{"compound": "Cu2ZnZr", "space_group": "Fm-3m", "method": "PBEsol", "ΔH_f [eV/atom]": -0.2}
{"compound": "Ge5Te6", "space_group": "C2/m", "method": "PET-OMAD-S (machine-learned potential)", "ΔH_f [eV/atom]": -0.1}